Calculated properties

otherwise Cl-saturated Ge(001)(2×1), reaction BCl3(g) → BCl2* + Cl* (dissociative adsorption) at the two atoms of one dimer (bare Ge and bare Ge), 2.56 nm² cell; r2SCAN+rVV10 (remark: not checked against measurements); adsorption energy before reaction (negative if bound) -0.56 eV; reaction energy (from the separated reactants to the product) -1.22 eV
α-cristobalite SiO$_{2}$(101) surface with a single-silanol density of 4.9 nm⁻², reaction O-WF5* + H2 → O-WHF4* + HF (co-reactant's ligand exchange; following O-H* + WF6 → O-WF5* + HF; the grafted W is bonded to one O of the surface), 1.63 nm² cell; RPBE//r2SCAN+rVV10 (remark: not checked against measurements); adsorption energy before reaction (negative if bound) 0.07 eV; reaction energy (from the separated reactants to the separated products) 1.90 eV; reaction energy (from the separated reactants to the adsorbed products, before desorption) 1.67 eV; desorption energy of the gaseous product 0.23 eV